[HSE] MoRuCoSi3 in Pmm2: density of states within about 0.2 eV of the Fermi level = 0.301 states/eV per atom
[DFT-LDA] CaAg6Si2 in P4/mmm: density of states within about 0.2 eV of the Fermi level = 0.276 states/eV per atom
[MN15-L] VSeTe in P3m1: density of states within about 0.2 eV of the Fermi level = 0.631 states/eV per atom, spin polarisation near the Fermi level = 80.03 %, largest spin moment on one atom = 1.778 μB
[SOGGA11] YNiCuZn in R3m, +2% uniaxial strain along [11-20], other dimensions held: density of states within about 0.2 eV of the Fermi level = 0.618 states/eV per atom, mean Fermi velocity = 4.885 10⁵ m/s, energy relative to the unstrained cell = 2.231 meV/atom, uniaxial stress, positive in tension = 2.568 GPa
[BEEF-vdW] PtAu5 in P2/m: density of states within about 0.2 eV of the Fermi level = 0.314 states/eV per atom
[GGA-PBEsol] Al5N2P2Bi in I-4m2 (remark: doubtful): density of states within about 0.2 eV of the Fermi level = 0.277 states/eV per atom
[WC] Y2AuMg in Fm-3m, (111) in-plane biaxial strain of +1%: density of states within about 0.2 eV of the Fermi level = 0.869 states/eV per atom, mean Fermi velocity = 3.301 10⁵ m/s
[PBEsol+SOC] W2CrMn in Fm-3m: density of states within about 0.2 eV of the Fermi level = 0.889 states/eV per atom
[r²SCAN] La2Pt3Pd4 in Fmmm: density of states within about 0.2 eV of the Fermi level = 0.412 states/eV per atom
[rMGGAC] BaWAs3 in C2/m: density of states within about 0.2 eV of the Fermi level = 0.329 states/eV per atom
[optB86b-vdW] Cr2Ir in Fd-3m, (001) in-plane biaxial strain of +1%: density of states within about 0.2 eV of the Fermi level = 0.791 states/eV per atom
[r²SCAN] Ru2CoNiAl4 in P4/mmm: density of states within about 0.2 eV of the Fermi level = 0.458 states/eV per atom